First-principles data

binary-encounter-Bethe (BEB) theory on G0W0 levels//ωB97X-D3(BJ) gives gaseous SiMe3(tBu) (name: (tert-butyl)trimethylsilane) (remark: this method missed its lab check) a total electron-impact ionization cross section at the peak of 25.3 Å².
hybrid DFT (HSE06) predicts that niobium at the gallium position (Nb_Ga) in GaN (charge 0, spin 1, about C3v symmetry, nucleus: N with 3 Ga at 1.93 Å and 1 Nb at 2.16 Å, 2.16 Å from the atom with the most spin) has a local p-channel spin population (PAW-sphere projection) of 0.004 electrons.